Relaxed structures from a DFT study of atomic Si adsorbed on Si-terminated Mo3Si(110) precovered with 11.8 O per nm²

They can include metastable forms and reference structures, such as a clean host or a free molecule. Learned potentials proposed many of the starting structures, and made any amorphous part.

A slab (Mo48O16Si25), relaxed in rev-vdW-DF2 with the first 32 atoms held:
89
Lattice="11.9807 0 0 -3.9936 11.2955 0 0 0 22.5" pbc="T T F"
Si 5.99 0 6
Si 9.984 1.412 6
Si 1.997 2.824 6
Si 5.99 4.236 6
Si -1.997 5.648 6
Si 1.997 7.06 6
Si 5.99 8.472 6
Si -1.997 9.884 6
Mo 0.499 0.706 6.865
Mo 3.494 0.706 6.865
Mo -0.499 3.53 6.865
Mo 8.486 3.53 6.865
Mo 4.493 6.354 6.865
Mo 7.488 6.354 6.865
Mo 0.499 9.178 6.865
Mo 3.494 9.178 6.865
Mo 7.987 0.706 7.729
Mo 5.99 2.118 7.729
Mo 3.994 3.53 7.729
Mo 1.997 4.942 7.729
Mo 0 6.354 7.729
Mo -1.997 7.766 7.729
Mo 7.987 9.178 7.729
Mo 5.99 10.589 7.729
Mo 1.498 2.118 8.594
Mo 10.483 2.118 8.594
Mo 6.489 4.942 8.594
Mo 9.485 4.942 8.594
Mo 2.496 7.766 8.594
Mo 5.491 7.766 8.594
Mo -1.498 10.589 8.594
Mo 1.498 10.589 8.594
Si 0.027 4.235 9.417
Si 3.965 5.657 9.449
Si 0.024 0.011 9.496
Si 3.956 1.44 9.453
Si 7.944 2.844 9.479
Si 8.004 7.037 9.497
Si 0.013 8.44 9.475
Si 4.001 9.898 9.466
Mo 9.414 0.676 10.344
Mo 6.472 0.767 10.305
Mo 5.434 3.516 10.329
Mo 2.5 3.569 10.318
Mo 1.453 6.327 10.337
Mo -1.457 6.397 10.333
Mo -2.518 9.129 10.359
Mo 6.519 9.232 10.363
Mo 10.001 3.543 11.017
Mo 0.017 10.545 11.02
Mo 5.992 6.289 11.087
Mo 4.085 7.772 11.121
Mo -0.015 2.098 11.196
Mo 2.078 9.262 11.155
Mo 2.053 0.616 11.343
Mo 8.013 4.917 11.345
Mo 0.373 4.883 12.009
Mo 7.431 2.034 12.108
Mo 4.522 2.061 12.077
Mo 8.541 7.718 12.12
Mo 7.505 10.7 12.105
Mo 3.376 4.957 12.191
Mo -0.47 7.68 12.202
Mo 4.517 10.637 12.157
Si 1.832 2.896 12.746
Si 2.19 7.131 12.699
Si 6.218 8.445 12.889
Si 5.86 4.621 12.986
O 11.344 1.287 13.137
O 2.642 10.035 13.15
O -2.632 10.932 13.127
O 2.791 1.659 13.211
Si 9.943 2.174 13.208
O 7.281 3.834 13.203
O 8.735 5.881 13.158
Si 1.268 10.963 13.239
Si 10.014 4.824 13.277
Si -1.265 9.99 13.259
O 8.685 1.12 13.522
O 5.821 1.225 13.488
O 4.588 3.692 13.485
O -0.657 5.808 13.528
O 5.983 9.988 13.54
O 1.87 4.294 13.62
Si 4.769 6.756 13.599
O -1.883 8.473 13.577
O 1.052 7.695 13.689
O -0.004 10.503 14.247
O 9.985 3.481 14.276

A slab (Mo48O16Si25), relaxed in rev-vdW-DF2 with the first 32 atoms held:
89
Lattice="11.9807 0 0 -3.9936 11.2955 0 0 0 22.5" pbc="T T F"
Si 5.99 0 6
Si 9.984 1.412 6
Si 1.997 2.824 6
Si 5.99 4.236 6
Si -1.997 5.648 6
Si 1.997 7.06 6
Si 5.99 8.472 6
Si -1.997 9.884 6
Mo 0.499 0.706 6.865
Mo 3.494 0.706 6.865
Mo -0.499 3.53 6.865
Mo 8.486 3.53 6.865
Mo 4.493 6.354 6.865
Mo 7.488 6.354 6.865
Mo 0.499 9.178 6.865
Mo 3.494 9.178 6.865
Mo 7.987 0.706 7.729
Mo 5.99 2.118 7.729
Mo 3.994 3.53 7.729
Mo 1.997 4.942 7.729
Mo 0 6.354 7.729
Mo -1.997 7.766 7.729
Mo 7.987 9.178 7.729
Mo 5.99 10.589 7.729
Mo 1.498 2.118 8.594
Mo 10.483 2.118 8.594
Mo 6.489 4.942 8.594
Mo 9.485 4.942 8.594
Mo 2.496 7.766 8.594
Mo 5.491 7.766 8.594
Mo -1.498 10.589 8.594
Mo 1.498 10.589 8.594
Si 0.031 4.231 9.416
Si 3.984 5.641 9.45
Si 3.998 9.904 9.448
Si 0.029 0.001 9.502
Si 3.968 1.448 9.456
Si 7.955 2.837 9.497
Si 7.982 7.059 9.496
Si 0.015 8.434 9.459
Mo 9.432 0.666 10.347
Mo 6.476 0.787 10.327
Mo 2.508 3.563 10.322
Mo 1.45 6.312 10.348
Mo -1.455 6.395 10.327
Mo 5.452 3.532 10.352
Mo -2.507 9.105 10.357
Mo 6.532 9.213 10.367
Mo 10.002 3.538 11.009
Mo 4.006 7.762 11.039
Mo 0.005 10.551 11.008
Mo 2.04 9.252 11.122
Mo -0.017 2.094 11.222
Mo 8.078 5.017 11.198
Mo 5.972 6.342 11.21
Mo 2.044 0.63 11.296
Mo 0.358 4.88 12.019
Mo 4.504 2.066 12.104
Mo 4.419 10.603 12.087
Mo 7.582 10.631 12.113
Mo 7.431 2.061 12.18
Mo 3.424 4.963 12.194
Mo -0.482 7.646 12.204
Mo 8.529 7.777 12.181
Si 2.227 7.132 12.708
Si 1.822 2.909 12.765
Si 5.906 8.639 12.85
Si 5.993 4.355 12.867
O 2.606 10.031 13.097
O -2.584 10.927 13.093
O 11.357 1.226 13.166
O 2.779 1.674 13.224
Si 9.949 2.103 13.216
O 8.66 5.821 13.159
Si -1.236 9.972 13.246
Si 1.235 10.964 13.234
Si 9.951 4.79 13.272
O 8.713 1.024 13.527
O 5.789 1.205 13.518
O 4.567 3.724 13.485
O -0.711 5.783 13.513
O 7.214 3.568 13.586
O 1.874 4.319 13.619
Si 4.674 6.795 13.568
O -1.847 8.453 13.575
O 7.404 8.924 13.566
O 1.05 7.656 13.671
O 9.999 3.431 14.253
O -0.003 10.478 14.262

A slab (Mo48O16Si25), relaxed in rev-vdW-DF2 with the first 32 atoms held:
89
Lattice="11.9807 0 0 -3.9936 11.2955 0 0 0 22.5" pbc="T T F"
Si 5.99 0 6
Si 9.984 1.412 6
Si 1.997 2.824 6
Si 5.99 4.236 6
Si -1.997 5.648 6
Si 1.997 7.06 6
Si 5.99 8.472 6
Si -1.997 9.884 6
Mo 0.499 0.706 6.865
Mo 3.494 0.706 6.865
Mo -0.499 3.53 6.865
Mo 8.486 3.53 6.865
Mo 4.493 6.354 6.865
Mo 7.488 6.354 6.865
Mo 0.499 9.178 6.865
Mo 3.494 9.178 6.865
Mo 7.987 0.706 7.729
Mo 5.99 2.118 7.729
Mo 3.994 3.53 7.729
Mo 1.997 4.942 7.729
Mo 0 6.354 7.729
Mo -1.997 7.766 7.729
Mo 7.987 9.178 7.729
Mo 5.99 10.589 7.729
Mo 1.498 2.118 8.594
Mo 10.483 2.118 8.594
Mo 6.489 4.942 8.594
Mo 9.485 4.942 8.594
Mo 2.496 7.766 8.594
Mo 5.491 7.766 8.594
Mo -1.498 10.589 8.594
Mo 1.498 10.589 8.594
Si 11.946 -0.001 9.441
Si 4.04 1.414 9.437
Si 7.97 2.842 9.422
Si 0.005 4.244 9.471
Si 4.01 5.602 9.484
Si 7.989 7.07 9.453
Si 0.051 8.478 9.478
Si 3.944 9.913 9.469
Mo 9.443 0.692 10.28
Mo 2.519 3.551 10.333
Mo -1.456 6.446 10.33
Mo -2.577 9.14 10.341
Mo 6.483 9.258 10.331
Mo 6.493 0.738 10.388
Mo 5.456 3.489 10.447
Mo 1.482 6.284 10.363
Mo 1.992 0.686 10.999
Mo 3.948 7.735 11.018
Mo 10.043 3.543 11.127
Mo 8.038 4.979 11.13
Mo 6.034 6.469 11.134
Mo -0.06 10.529 11.136
Mo 0.037 2.089 11.185
Mo 2.008 9.179 11.382
Mo 7.712 2.282 11.995
Mo 4.325 1.96 12.104
Mo 0.537 4.786 12.11
Mo -0.506 7.881 12.134
Mo 4.534 10.547 12.068
Mo 3.379 4.787 12.243
Mo 8.449 7.838 12.158
Mo 7.339 10.537 12.156
Si 10.009 1.409 12.728
Si 9.926 5.785 12.696
Si 5.997 4.302 12.769
Si 6.336 0.53 13.149
O 0.605 2.877 13.115
O 6.56 7.158 13.133
O -0.652 9.801 13.087
O 2.673 10.2 13.111
O 7.593 4.096 13.157
O -1.358 4.394 13.171
O 1.324 8.125 13.15
Si -2.09 10.624 13.185
Si 1.943 1.935 13.267
Si 2.656 7.138 13.267
Si 5.192 8.105 13.252
O 3.166 3.007 13.535
O -3.353 9.566 13.501
O 5.778 9.636 13.55
O 2.001 5.639 13.611
O -1.97 7.163 13.608
O 4.953 1.059 13.813
O 4.893 4.865 13.764
O 1.845 0.609 14.276
O 3.915 7.655 14.255
Si 8.434 1.024 14.357

A slab (Mo48O16Si24), relaxed in rev-vdW-DF2 with the first 32 atoms held:
88
Lattice="11.9807 0 0 -3.9936 11.2955 0 0 0 22.5" pbc="T T F"
Si 5.99 0 6
Si 9.984 1.412 6
Si 1.997 2.824 6
Si 5.99 4.236 6
Si -1.997 5.648 6
Si 1.997 7.06 6
Si 5.99 8.472 6
Si -1.997 9.884 6
Mo 0.499 0.706 6.865
Mo 3.494 0.706 6.865
Mo -0.499 3.53 6.865
Mo 8.486 3.53 6.865
Mo 4.493 6.354 6.865
Mo 7.488 6.354 6.865
Mo 0.499 9.178 6.865
Mo 3.494 9.178 6.865
Mo 7.987 0.706 7.729
Mo 5.99 2.118 7.729
Mo 3.994 3.53 7.729
Mo 1.997 4.942 7.729
Mo 0 6.354 7.729
Mo -1.997 7.766 7.729
Mo 7.987 9.178 7.729
Mo 5.99 10.589 7.729
Mo 1.498 2.118 8.594
Mo 10.483 2.118 8.594
Mo 6.489 4.942 8.594
Mo 9.485 4.942 8.594
Mo 2.496 7.766 8.594
Mo 5.491 7.766 8.594
Mo -1.498 10.589 8.594
Mo 1.498 10.589 8.594
Si 0.034 4.228 9.411
Si 0.03 0.016 9.496
Si 3.96 1.441 9.472
Si 7.947 2.82 9.481
Si 3.982 5.647 9.452
Si 7.977 7.06 9.48
Si 0.012 8.44 9.471
Si 3.998 9.894 9.473
Mo 9.416 0.662 10.346
Mo 6.471 0.772 10.334
Mo 5.454 3.52 10.35
Mo 2.523 3.582 10.337
Mo 1.449 6.323 10.329
Mo -1.452 6.396 10.332
Mo 6.523 9.238 10.313
Mo -2.518 9.121 10.364
Mo 10.001 3.525 10.996
Mo 0.009 10.54 11.022
Mo 4.04 7.728 11.119
Mo -0.006 2.083 11.211
Mo 8.062 4.964 11.161
Mo 5.983 6.298 11.2
Mo 2.058 9.244 11.15
Mo 2.033 0.608 11.354
Mo 0.376 4.872 12.002
Mo 4.515 2.05 12.103
Mo 8.551 7.643 12.107
Mo 7.484 10.643 12.12
Mo 7.439 2.053 12.176
Mo 3.449 4.998 12.174
Mo -0.482 7.654 12.208
Mo 4.513 10.61 12.159
Si 1.869 2.933 12.746
Si 2.198 7.122 12.717
Si 6.122 8.384 12.72
Si 5.99 4.333 12.852
O 11.351 1.246 13.127
O 8.693 5.789 13.12
O 2.62 10.008 13.145
O -2.64 10.899 13.134
O 2.777 1.661 13.226
Si 9.947 2.127 13.207
Si 9.994 4.772 13.254
Si -1.286 9.946 13.265
Si 1.245 10.93 13.254
O 8.708 1.055 13.532
O 5.77 1.191 13.525
O 4.551 3.814 13.511
O -0.689 5.778 13.509
O 7.213 3.561 13.578
O 1.875 4.339 13.608
O -1.901 8.429 13.588
O 5.952 9.832 13.562
O 1.027 7.663 13.685
O 10.013 3.436 14.261
O -0.027 10.456 14.253
